r2SCAN+U shifted to the HSE06 gap gives Bi2CoTiO6 (R3) an energy at which direct absorption first reaches 1 per micrometre of 3.67 eV, a calculated absorption edge offset above E$_{g}$ of 0.20 eV, an energy at which direct absorption first reaches 10 per micrometre of 3.76 eV, an optical absorption coefficient for vertical transitions at a wavelength of 589 nm of 0.00 per μm and an ideal PCE at 0.5 μm absorber thickness (direct transitions only) of 0.6 %.
HSE predicts that Tl$_{4}$TeCl$_{2}$ (I$\bar{4}$2d) has a calculated electronic band gap of 1.49 eV.
r²SCAN gives Li$_{4}$TiIrO$_{6}$ (C2) a site-resolved magnetic moment (Ir) of 0.47 μ_B.
r2SCAN+rVV10 predicts that C$_{4}$H$_{12}$O$_{3}$Si (P2$_{1}$/c) has a calculated electronic band gap of 5.47 eV.
r²SCAN predicts that K2AuH5 (I4mm) has an effective hole mass parallel to the ab plane of 5.5 m0 and a hole effective mass along the c axis of 1.2 m0.
r²SCAN predicts that Ca$_{3}$Ag$_{2}$Sn (P$\bar{3}$m1) has a mean Bader basin volume V$_{Bader}$ of Ca of 15.0 Å^3, a mean Bader basin volume V$_{Bader}$ of Ag of 33.9 Å^3 and a mean Bader basin volume V$_{Bader}$ of Sn of 43.1 Å^3.
r2SCAN+rVV10 predicts that K$_{2}$ZrSnTe$_{4}$ (P2/m) has a mean atomic volume of 33.9 Å^3/atom.
r²SCAN predicts that Ni$_{2}$ZnGa (P4/mmm) has a ρ × λ (worst axis) of 7.29 ×10⁻¹⁶ Ω m².